Computed values

As$_{2}$BaOTi$_{2}$ (P4/mmm); r2SCAN; bulk modulus 81 GPa
tetragonal spinel CuO$_{4}$Rh$_{2}$; r2SCAN; bulk modulus 176 GPa
Cs$_{6}$RbS (C2/c); r2SCAN; bulk modulus 2 GPa
rubidium manganate (Pnma); r²SCAN+U; bulk modulus 29 GPa
BaCd$_{2}$Mg$_{9}$ (I4$_{1}$/amd); r2SCAN; bulk modulus 37 GPa
Ge2Te3 (P-31m); r²SCAN+U+rVV10; bulk modulus 32 GPa
MnP-type rhodium germanide; r2SCAN; bulk modulus 170 GPa
Sc3Sn7 (Cmmm); r2SCAN; bulk modulus 68 GPa
Ga2BiP (I-42d); r2SCAN; bulk modulus 61 GPa
InScSe$_{3}$ (Cmc2$_{1}$); r²SCAN+rVV10; bulk modulus 34 GPa
Au$_{4}$Si (I$\bar{4}$2m); r2SCAN; bulk modulus 123 GPa
Hf$_{6}$Pb$_{2}$Re (P$\bar{6}$2m); r²SCAN+rVV10; bulk modulus 122 GPa
Bi$_{5}$Cu$_{4}$S$_{10}$ (C2/m); r2SCAN; bulk modulus 49 GPa
kagome Bi$_{5}$CsTi$_{3}$; r2SCAN; bulk modulus 26 GPa
Ag$_{2}$Ba$_{2}$HfSe$_{5}$ (C2/m); r²SCAN+rVV10; bulk modulus 58 GPa
BaMg5Pd2 (Immm); r²SCAN+rVV10; bulk modulus 43 GPa
CaN$_{4}$Ti$_{3}$ (R$\bar{3}$m); r2SCAN; bulk modulus 238 GPa
CuInS$_{5}$Zn$_{3}$ (P1); r2SCAN; bulk modulus 76 GPa
KO$_{6}$SbW (Ima2); r²SCAN+rVV10; bulk modulus 103 GPa
betaII-lithium orthovanadate; r²SCAN+rVV10; bulk modulus 72 GPa
Al$_{3}$NiZr$_{2}$ (R$\bar{3}$m); r2SCAN; bulk modulus 131 GPa
Ga$_{6}$O$_{14}$Sr$_{5}$ (P2$_{1}$/c); r2SCAN; bulk modulus 97 GPa
Al$_{2}$WZn (I4/mmm); r2SCAN; bulk modulus 165 GPa
Ca$_{2}$O$_{8}$Sn$_{3}$ (P6$_{3}$mc); r2SCAN; bulk modulus 115 GPa